{"formula": "hexagonal bismuth vanadium sulfide BiVS4", "sg": "P-6m2, #187", "xc": "PBE+D3(BJ)", "density of states N(E) averaged over approximately E_F ± 0.2 eV [states/eV per atom]": 0.674, "spin polarisation of the electronic states near the Fermi level [%]": -21.04, "largest atomic spin magnetic moment [μ_B]": 0.826}
{"formula": "HfPbPBr", "case": "atomically thin sheet", "xc": "PBE", "density of states N(E) averaged over approximately E_F ± 0.2 eV [states/eV per atom]": 0.394}
{"formula": "cubic tantalum boride TaB", "sg": "Fm-3m, #225", "case": "in the unit cell of TaC", "xc": "PBEsol+SOC", "density of states N(E) averaged over approximately E_F ± 0.2 eV [states/eV per atom]": 0.189, "average electron speed at the Fermi level [10⁵ m/s]": 5.959}
{"formula": "4H-Cu", "xc": "LDA", "density of states N(E) averaged over approximately E_F ± 0.2 eV [states/eV per atom]": 0.287, "average electron speed at the Fermi level [10⁵ m/s]": 11.34}